LDA on rescaled PBEsol geometries run on TiN [Fm-3m, cubic], (113) slab, miscut from nitrogen-terminated (111), not reconstructed, second most favorable edge in PBEsol at the middle of the chemical potential range, most undercoordinated atom Ti with 3 neighbors, 1.3 N atoms per period short of the bulk-plus-terrace count (remark: not checked against measurements) finished: surface formation energy (chemical potentials midway between the pure elements' limits) = 3.25 J/m2
one-shot HSE06 on r2SCAN+rVV10 orbitals and geometries run on substrate-free HfO2 film 7 cation layers thick, cut parallel to the (201) plane of the antipolar Pbca crystal, Miller indices referred to a 10.0 × 5.2 × 5.0 Å cell, clean surface (remark: not checked against measurements) finished: surface formation energy (mean of both faces) = 1.58 J/m2, excess energy over the monoclinic bulk crystal (space group P21/c) = 579.3 meV per cation, parent-crystal ΔE vs. bulk monoclinic (P21/c) = 56.9 meV per cation
one-shot HSE06 on r2SCAN+rVV10 orbitals and geometries run on freestanding (111)-oriented monoclinic ZrO2 (P21/c) thin film with a thickness of 5 cation layers, surface loading of 1 H2O for every 49 Å² of each face (remark: the same calculation in r2SCAN+rVV10 missed its lab check) finished: surface formation energy (mean of both faces, relative to the crystal and free H2O at 0 K) = 0.78 J/m2, ΔE per adsorbed H2O with respect to the clean film (negative when adsorption is favored) = -1.430 eV
r2SCAN+rVV10//rev-vdW-DF2 run on HfSi [Pnma, orthorhombic], (001) slab, outer planes as cut: Si/Hf/Hf/Si at depths of 0.0/0.1/1.4/1.5 Å, axes: 6.9 × 3.8 × 5.2 Å (remark: not checked against measurements) finished: surface formation energy = 2.71 J/m2
r2SCAN+rVV10 run on a free-standing (110) film of 6 cation layers cut from tetragonal (P42/nmc) Hf0.5Zr0.5O2, indexed on a 3.6 × 3.6 × 5.2 Å cell, Hf and Zr in alternate planes, with 1 HCl taken up on each face per 26 Å² cell (remark: not checked against measurements; it may have no barrier to the lower form; only metastable) finished: surface formation energy (mean of both faces, relative to the crystal and free HCl at 0 K) = 1.00 J/m2, E_form from bulk monoclinic P21/c and free molecular HCl at 0 K = 368.0 meV per cation, ΔE per adsorbed HCl with respect to the clean film (negative when adsorption is favored) = -1.950 eV, ΔE above the lowest-energy configuration found for the same film = 78 meV per cation
LDA on r2SCAN+rVV10 geometries run on freestanding (001)-oriented brookite (Pbca) TiO2 film 4 cation layers thick, Miller indices referred to a 9.2 × 5.4 × 5.1 Å cell, clean surface (remark: not checked against measurements) finished: surface formation energy (mean of both faces) = 1.33 J/m2, magnitude of the vacuum potential step across the slab = 0.00 eV
PBEsol run on Mo [Im-3m, cubic], (301) slab, unreconstructed (100) vicinal (remark: not checked against measurements) finished: surface formation energy = 3.49 J/m2; vs experimental value: Mo (bcc, Im-3m): mean surface energy 2.2 J/m²
optB88-vdW//rev-vdW-DF2 run on Rh2Si [Pnma], (110) surface, outer planes as cut: Rh/Rh/Si/Si at depths of 0.0/0.4/0.6/0.8 Å, axes: 5.5 × 3.9 × 7.4 Å (remark: not checked against measurements) finished: surface formation energy = 2.20 J/m2
r2SCAN+rVV10 run on a free-standing (11-20) film of 6 cation layers cut from α (corundum, R-3c) Ga2O3, indexed on a 5.0 × 5.0 × 13.4 Å cell, bare (remark: not checked against measurements) finished: surface formation energy (mean of both faces) = 1.91 J/m2, energy relative to the bulk β (C2/m) phase = 382.4 meV per cation, energy of the crystal that it was cut from relative to the bulk β (C2/m) phase = -1.3 meV per cation, magnitude of the vacuum potential step across the slab = 0.00 eV
PBEsol run on W [Im-3m], (5 4 -1) surface, unreconstructed, vicinal to (110) (remark: not checked against measurements) finished: surface formation energy = 3.78 J/m2